HSE06 hybrid DFT run on tetragonal zinc metaarsenite (#135) finished: net magnetization = 0.0 μ_B/atom
r2SCAN meta-GGA run on monoclinic Ac1 Li1 Mg1 N2 (#10) finished: net magnetization = 0.0 μ_B/atom
HSE06 hybrid DFT run on monoclinic Cs1 Sc21 Te32 (#12) finished: calculated electronic band gap = 0.8 eV
r2SCAN meta-GGA run on tetragonal B2 Cr2 Ge1 (#115) finished: maximum local moment m_max = 0.94 Bohr magnetons, volume magnetization μ_0M = 0.00 T, magnitude of the spin polarization at the Fermi level = 0.00 %, magnetic energy difference ΔE = E_other − E_FM (lowest-energy other order) = -16.9 meV per magnetic atom
HSE06 hybrid DFT run on triclinic S24 Sc23 Se24 Sn1 (#1) finished: calculated electronic band gap = 0.9 eV
r2SCAN+rVV10 run on monoclinic Gd1 Ge30 In1 Se8 Te24 (#8) finished: volumetric mass density = 5.97 g/cm^3, E_compound − E_competing phases = 76 meV atom⁻¹, cohesive energy = 3.42 eV atom⁻¹, D(E_F) = 0.02 per eV per atom
G0W0@r2SCAN, before the exciton run on monoclinic Ca2 Cd1 O3 (#12) finished: calculated E_g (G0W0, no excitonic correction) = 4.44 eV
r2SCAN meta-GGA run on cubic Cs2 Hf1 O12 W3 (#212) finished: volumetric mass density = 6.96 g/cm^3, E_compound − E_competing phases = -12 meV atom⁻¹, cohesive energy = 6.30 eV atom⁻¹